C2H8CdN2O4Te2 in #14, P = 8 GPa; r2SCAN; electron band mass 1.15 m0